* isolated neutral Ti–Re diatomic system, zero of energy at infinitely separated atoms, lowest electronic state obtained: scalar-relativistic r²SCAN (remark: not checked against measurements; r2SCAN's free Ti atom has a configuration that isn't the lowest in CCSD(T); lacks spin-orbit coupling, which matters here) interatomic potential at 1 Å 125.2 eV, interatomic potential at 1.1 Å 73.07 eV, interatomic potential at 1.2 Å 41.39 eV, interatomic potential at 1.3 Å 21.98 eV, interatomic potential at 1.4 Å 10.33 eV, interatomic potential at 1.5 Å 3.656 eV
* the reaction CH3CH(CH3)OH* → CH3CH(CH3)O* + H* on Ni(111): RPBE//rev-vdW-DF2 Ea from the adsorbed reactant 1.07 eV, apparent activation energy relative to the gas-phase reactant 1.15 eV
* HF-induced splitting of Si(NH₂)₃-N(CH₃)₂ (SiCN model cluster) at its Si–N bond with H₃O⁺ as co-reactant under aqueous conditions, 1 M pre-complexed etchant, +3 explicit H2O, associative route: r²SCAN-D4/SMD//B3LYP-D4 (remark: this method missed its lab check; the change with temperature is unreliable; probably overstates the barrier, as another protonated group would leave first; ωB97M-V's Si-N barriers are far below those from measured etch rates) log10(k_Eyring/s⁻¹) per bond at 80 °C with 1 mol/L pre-associated etchant 6.1
* RuAl(110) (clean surface), O atom (bonded to C and Ti, and to Ru of the surface) of intact adsorbed Ti(OMe)4, surface coverage 1.00 nm⁻²: r²SCAN on r²SCAN+rVV10 geometries O Bader charge (ground state) -1.15 e, Bader atomic charge q(O) in the core-hole final state, hole charge counted -0.73 e, core-hole-induced increase in the adsorbate's Bader electron count (overestimates CT) 0.60
* F-43m SiGe host with phosphorus incorporated at 3.7% of the germanium lattice positions (8.7×10²⁰ cm⁻³), ordered alloy phase, periodic dopants in the neutral charge state, undoped r2SCAN lattice vectors, spin-orbit effects omitted: HSE06 on r²SCAN geometries (remark: this method missed its lab check) electron effective mass from the plasma frequency 0.371 m0, intraband plasma frequency 1.80 eV
* an adlayer of CH2CHCH2 on Si-terminated PtSi(011) (axes b < a < c), 1.58 nm² cell: optB88-vdW//rev-vdW-DF2 (remark: not checked against measurements) ΔEf per adsorbate at 0.6 nm^-2 vs. CH₄(g) and H₂(g), mean 1.76 eV, ΔEf per adsorbate at 1.9 nm^-2 vs. CH₄(g) and H₂(g), mean 1.78 eV, ΔEf per adsorbate at 2.5 nm^-2 vs. CH₄(g) and H₂(g), mean 1.81 eV, ΔEf per adsorbate at 3.2 nm^-2 vs. CH₄(g) and H₂(g), mean 1.89 eV, ΔEf per adsorbate at 3.8 nm^-2 vs. CH₄(g) and H₂(g), mean 1.93 eV, ΔEf per adsorbate at 5.1 nm^-2 vs. CH₄(g) and H₂(g), mean 2.01 eV
* Pb_1 on monolayer MoS₂: transition-state theory on PBEsol (remark: the same calculation in r2SCAN+rVV10 missed its lab check on barriers; the prefactor is assumed, and may be tenfold off; only a scale, as the barrier is under 3 kT) single-path hopping rate in the most favorable direction at 100 °C 5.7e+11 s⁻¹, single-path hopping rate in the most favorable direction at 250 °C 1.7e+12 s⁻¹, single-path hopping rate in the most favorable direction at 400 °C 3.3e+12 s⁻¹
* Al substituting for Co at the coincidence interface of B20 CoSi(001) with O-terminated α-quartz SiO2(0001), one solute atom per 1.54 nm², matched at 8:7 surface cells, rotated by 0°, SiO2 strained by 2.9% and 1.8%: RPBE (remark: the same calculation in r2SCAN missed its lab check; an idealized interface, with no sites tried inside the SiO2; the partner has distorted; the host has moments that may be an artifact; the interface was relaxed in a higher electronic state; the fracture surfaces are metastable; the conductor would break within itself first; the bare oxygen-rich face may have a lower form) Rice-Wang change in work of separation per solute atom, solute on the CoSi fracture surface (negative if embrittling) -0.16 eV
* CHC adlayer on the Al-terminated θ-CuAl₂(001) surface, in-plane cell area 1.46 nm²: rev-vdW-DF2 (remark: the surface itself rearranges; lies above a mixture of thinner and denser layers in rev-vdW-DF2) Φ(θ = 4.1 nm⁻²) 4.14 eV, average Bader charge per adsorbate at a coverage of 4.1 nm⁻² -2.42 e
* rutile SnO₂, H-Ga pair (Hᵢ–Ga_Sn), charge 0, atom: Ga with 6 O at 1.89 to 2.24 Å, part of the defect: r²SCAN net Bader charge on Ga in the ground state 2.00 e
* gas-phase dissociative electron attachment e⁻ + Cu(OMe) → Cu⁻ + OCH3: ωB97M-V//ωB97X-D3(BJ) (remark: not checked against measurements) thermochemical threshold Eth(0 K) 1.37 eV
* amorphous In-Ga oxide (In:Ga = 1:2), O atom (bonded to 3 In and 1 Ga; 3.63 Å from the defect) at interstitial H (charge -1; as a hydroxyl; nearest metals In at 2.6 Å, In at 2.7 Å, Ga at 2.9 Å, Ga at 3.0 Å and Ga at 3.2 Å): LAK on r²SCAN geometries (remark: such values missed their lab check; a learned potential made the glass; metals trap two of the electrons, and in HSE06 such forms are almost never as stable as charge +1; includes a lasting rearrangement of the glass) oxygen-17 quadrupolar coupling C_Q 2.36 MHz
* [Hf(H₃SiO₄)(OH)(H₂O)₅]²⁺ in aqueous solution, distorted pentagonal bipyramidal, singlet, ligand bound by 1 O, protonated at O ×3; ligand, in any protonation state: silicate: B3LYP-D4/C-PCM with no outer waters d(O–H) of the most positively charged hydrogen 0.972 Å, ZPE 482.1 kJ/mol, hafnium coordination number (CN) 7
* gas-phase formation of IrCl(CO)₃ and Al(CH₂CHCH₂)Cl₂ from Ir(CH₂CHCH₂)(CO)₃ and AlCl₃ via ligand exchange: collision-limit rate theory on PBE0-D3(BJ)//ωB97X-D3(BJ) (remark: not checked against measurements; no saddle was found, and the real rate may be far lower; one step's saddle wasn't found in DFT) upper bound on log10 k_HPL at 100 °C (k in cm³/molecule/s) -19.0, upper bound on log10 k_HPL at 200 °C (k in cm³/molecule/s) -16.6, upper bound on log10 k_HPL at 300 °C (k in cm³/molecule/s) -15.1, upper bound on log10 k_HPL at 400 °C (k in cm³/molecule/s) -14.0
* α-cristobalite SiO2(101) with 4.9 single silanols per nm², reaction O-Hf(NEtMe)3* + H2S → O-Hf(NEtMe)2(SH)* + HNEtMe (co-reactant's ligand exchange; following O-H* + Hf(NEtMe)4 → O-Hf(NEtMe)3* + HNEtMe; the grafted Hf is bonded to one O and one OH of the surface), 1.63 nm² cell: ωB97M-V//r²SCAN+rVV10 (remark: not checked against measurements) energy of adsorption before reaction, with negative values for bound states -0.46 eV, reaction energy from separated reactants to separated products -0.20 eV, best-site reaction energy including product desorption, from separated reactants to separated products (best of the sites found) -0.43 eV, product-complex energy relative to the separated reactants (products adsorbed, not yet desorbed) -0.66 eV, desorption energy of the gaseous product 0.46 eV
* wurtzite GaN, H-Li pair (Hᵢ–Li_Ga), spin state with total moment 2 μB for defect charge +1 and 1 μB for defect charge 0: HSE06 (remark: the carrier changes its orbital on the way; from an extrapolated curve; such barriers missed their lab check, and real ones can be far lower) hole capture barrier Eb (classical, CCD, initial charge state q = 0) 0.11 eV, nonradiative hole capture barrier in the Marcus approximation, charge state 0 before capture 0.11 eV
* inward transport of hydrogen atoms at the (0001)-oriented ruthenium surface, most weakly bound H adatom at a coverage of 10.5 atoms/nm² (6 per cell), the rest remaining adsorbed, from its most stable surface site to its most stable subsurface site within 2.15 Å of the surface: BEEF-vdW on rescaled rev-vdW-DF2 geometries (remark: not checked against measurements; metastable, as a structure with another adatom moved lies lower; the saddle leads to a state with another adatom moved) overall electronic energy barrier (w/o ZPVE) 0.87 eV
* the reaction MoOF4(g) + 2 Al(CH3)3(g) → Mo(s) + 2 Al(CH3)F2(g) + CO(g) + 3 CH4(g): optB88-vdW//rev-vdW-DF2 (remark: this method missed its lab check, putting depositions too far uphill) electronic reaction energy ΔEr -4.06 eV, Gibbs reaction energy at 200 °C, all gases at 1 bar each -5.72 eV, Gibbs reaction energy at 300 °C, all gases at 1 bar each -6.06 eV, Gibbs reaction energy at 400 °C, all gases at 1 bar each -6.39 eV
* gas-phase ion-pair formation e⁻ + GeMe(SiH3) → Ge(SiH3)⁺ + CH3⁻ + e⁻: PBE0-D3(BJ)//ωB97X-D3(BJ) (remark: not checked against measurements) thermochemical threshold Eth(0 K) 10.24 eV
* the gas-phase dissociation Sn(GeH3)Cl3⁻ → Sn(GeH3)Cl2 + Cl⁻: ωB97M-V//ωB97X-D3(BJ) (remark: not checked against measurements) energy of dissociation at 0 K 1.96 eV
* substitutional F at the O site in low-density amorphous InGaZnO₄ (ρ = 5.53 g/cm³), on the oxygen site formerly bound to zinc at 2.07 and 2.17 Å and to indium at 2.09 and 2.15 Å: r²SCAN (remark: a learned potential made the glass; not checked against measurements; one site in one model; in a larger cell the conduction band may take its electrons; includes a lasting rearrangement of the glass) transition level (-1/+1) below Ec -0.76 eV
* the gas-phase ligand exchange MoF6 + BCl3 → MoClF5 + BCl2F: ωB97X-D3(BJ) first reactant's reacting Mo–F bond length 1.82 Å, Mayer bond order of the reacting Mo-F bond in the first reactant 0.97, q_Hirshfeld(Mo) in the first reactant 1.15 e, B–Cl bond length (reacting bond, second reactant) 1.74 Å, B–Cl Mayer bond order in the second reactant (reacting bond) 1.33, boron partial charge in reactant 2 (Hirshfeld scheme) 0.16 e
* Ti(CH₃CH(CH₃)O)(NH₃) adsorbed on TiN(100) terminated by both N and Ti atoms: r²SCAN+rVV10//rev-vdW-DF2 (remark: the same calculation in rev-vdW-DF2 missed its lab check) reaction energy of formation from solid titanium and the gases CH₄, H₂O, NH₃ and H₂ 0.62 eV
* thermal atomic layer deposition of RhAl from RhCl₃ followed by AlH(CH₃)₂ on the mixed Al/Rh-terminated RhAl(110) surface, doses: 10 Pa for 2 s then 100 Pa for 10 s, with 5 s purges: a mean-field microkinetic model on optB88-vdW//rev-vdW-DF2 (worse than guessing on published processes) (remark: this model missed its lab check; growth from the precursor alone may be false; saturation is unsure, as dense layers rebuild the surface; self-limited growth, off the film's composition, with solid C favoured) net Al deposition per ALD cycle at 100 °C 0.14 atoms/nm², net Rh deposition per ALD cycle at 100 °C 7.8 atoms/nm², net Al deposition per ALD cycle at 200 °C 0.57 atoms/nm², net Rh deposition per ALD cycle at 200 °C 8.2 atoms/nm²